SOGGA run on trigonal Cd2SiO4 (P-3m1) finished: average volume per atom = 13 A^3/atom
DFT (PBEsol) run on hexagonal TiTaAlC (P6_3mc) finished: average volume per atom = 14 A^3/atom